| formula | symmetry | case | observed | method | remark | result |
|---|---|---|---|---|---|---|
| Ba4 La1 O12 Sn3 | Im3̄m, No. 229 | bismuth replacing tin (Bi_{Sn}), sublattice concentration 1/6 | - | HISS | - | DOS within ~0.4 eV of E_F 0.505 states/eV per atom |
| Au5 Ca1 Ge2 | Immm, No. 71 | - | - | PBEsol | - | ΔE_f -0.28 eV atom⁻¹ |
| WMoS3Se | Pmc21 | Cl substituting for S (site 3 of 3), 1 in 12 | - | r2SCAN | - | computed widest band gap in the vicinity of the Fermi level 0.674 eV; computed energy of the lowest unoccupied state relative to the highest occupied state 0.000 eV |
| Sr5Ga2Sn | Fmmm | - | - | HSE06 | - | DOS within ~0.4 eV of E_F 0.661 states/eV per atom |
| Cu3Au-type VIr₃ | - | gold replacing vanadium (Au_{V}), sublattice concentration 1/8 | - | SOGGA | - | DOS within ~0.4 eV of E_F 0.700 states/eV per atom |
| Ni2 O7 P1 V1 | Cm, No. 8 | chromium replacing nickel (Cr_{Ni}), sublattice concentration 1/6 | - | r2SCAN | - | substitutional energy -2.29 eV |
| Na2Cu2CrTe4 | C2/m | (010) surface, 7.9 Å film | - | PBEsol | - | electron work function 4.41 eV |
| As1 Ge2 Mg2 P1 Sb2 | C2, No. 5 | - | - | HSE06 | - | average distance between As and its 4 nearest neighbours 2.569 Å; average distance between Sb and its 4 nearest neighbours 2.696 Å |
| As2 Ga1 Y6 | - | slab cut parallel to the (101̄0) plane, ~14 Å thick, indexed on the ordered crystal's axes | - | r2SCAN | - | electron work function 2.97 eV |
| Ag1 As1 Na2 S4 | I4̄, No. 82 | - | - | PBEsol | without LO-TO splitting | highest Γ-point phonon frequency 391 cm-1 |
| Al2 Ga5 P7 | R3m, No. 160 | neutral phosphorus vacancy (V_{P}) (site 3 of 7), supercell size: 42 atoms, reference: pure elements | - | r²SCAN+D3(BJ)-ATM | doubtful: it includes the strain energy of another functional's geometry | defect formation energy 4.06 eV |
| (101̄0) Al2 Ga3 In1 N6 surface | P31m, No. 157 | film 4.8 angstroms in thickness | - | GW (G0W0@r²SCAN) | - | computed direct gap E_g,dir 3.360 eV |
| Cu1 K5 Sb2 | R3̄m, No. 166 | - | - | HISS | - | computed bandgap 1.77 eV |
| TaNbPd6 | P-6m2 | - | - | HSE06 | - | DOS within ~0.4 eV of E_F 0.363 states/eV per atom; G_H 92.84 GPa; Hill-averaged Young's modulus 244.3 GPa; ω_max(Γ) of the simulation cell 241.3 cm-1; polycrystalline Poisson's ratio ν (Hill average) 0.316; v_L (polycrystal) 5.254 km s⁻¹ |
| (010) Ca3 Ni1 Pd1 surface | P2₁/m, No. 11 | film 8.3 angstroms in thickness | - | optB88-vdW | - | electron work function 2.09 eV |
| (110) Ag2 Au7 In2 surface | C2/m, No. 12 | film 18.6 angstroms in thickness | - | r2SCAN | - | DOS within ~0.2 eV of E_F 0.284 states/eV per atom |
| Pd3 Pt1 Sb1 | C2/m, No. 12 | neutral platinum vacancy (V_{Pt}), supercell of 30 atoms | - | HSE12 | - | DOS within ~0.4 eV of E_F 0.368 states/eV per atom |
| chalcopyrite MgSiP₂ | - | iridium replacing silicon (Ir_{Si}), sublattice concentration 1/10 | undoped MgSiP2 (chalcopyrite, I-42d): band gap = 2.03 eV | DD-RSH-CAM | doubtful: the moment doesn't fit the electron count, so bands are partly filled on this k-mesh | computed widest band gap in the vicinity of the Fermi level 0.790 eV; computed energy of the lowest unoccupied state relative to the highest occupied state 0.000 eV; M_tot per cell 0.500 Bohr magnetons; maximum spin magnetic moment on a single atom 0.204 Bohr magnetons |
| (311) L12 VRh₃ surface | - | film 6.8 angstroms in thickness | - | PBEsol | - | surface formation energy 3.05 J m⁻² |
| (100) Ge3 Ru4 Ti1 surface | I4/mmm, No. 139 | film 6.4 angstroms in thickness | - | HSE06 | doubtful: it includes the strain energy of another functional's geometry | surface formation energy 1.87 J m⁻² |
| GaAl3N3As | P3m1 | (11-20) surface, 4.9 Å film | - | HSE06 | doubtful: it includes the strain energy of another functional's geometry | surface formation energy 0.96 J m⁻² |
| (100) O3 Si1 Zn1 surface | Pnma, No. 62 | film 9.8 angstroms in thickness | - | rigid-ion Morse (force field) | - | surface formation energy 1.60 J m⁻² |
| Ge1 K1 Te3 | P1̄, No. 2 | strontium replacing potassium (Sr_{K}), sublattice concentration 1/6 | - | HSE06 | - | computed widest band gap in the vicinity of the Fermi level 1.120 eV; computed energy of the lowest unoccupied state relative to the highest occupied state 0.000 eV |
| Au5 Ba2 Ga1 | I4mm, No. 107 | - | - | MACE-MPA-0 (machine-learned potential) | - | ΔE_f -0.56 eV atom⁻¹ |